Calculated properties

Q: What does PBE0@PBE give for CdMg2Se6Zn3 (P3m1, no. 156)?
A: The theoretical minimum vertical band gap is 2.794 eV.

Task: estimate the B3LYP result for La2YLuO6 (P3m1) (-3% biaxial strain in the (0001) plane).
Answer: theoretical minimum vertical band gap 5.532 eV

Task: estimate the PBEsol0 result for Al3AsNP (P3m1, no. 156) (+2% biaxial strain in the (0001) plane, other dimensions held).
Answer: theoretical minimum vertical band gap 0.362 eV

Task: estimate the GW (G0W0@LDA) result for Mo2SSe2Te (P3m1) (+1% biaxial strain in the (0001) plane) (remark: doubtful).
Answer: theoretical minimum vertical band gap 1.637 eV

Q: What does hybrid DFT (HSE06) give for GaIn5N6 (P3m1, no. 156) (+1% uniaxial strain along [0001], other dimensions held)?
A: The theoretical minimum vertical band gap is 0.664 eV.

Task: estimate the hybrid DFT (HSE06) result for GaN3Sc2 (P-3m1, no. 164) (-0.5% biaxial strain in the (0001) plane).
Answer: theoretical minimum vertical band gap 3.179 eV

Task: estimate the HSE06@PBE result for AgCl2Na (P-3m1, no. 164) (-1.5% biaxial strain in the (0001) plane).
Answer: theoretical minimum vertical band gap 3.118 eV

Q: What does WC give for zinc blende SZn (F-43m, no. 216) (+4.5% shear strain between [110] and [001])?
A: The theoretical minimum vertical band gap is 2.113 eV.
In the lab, unstrained SZn (zincblende, F-43m) shows a band gap of 3.8 eV (direct).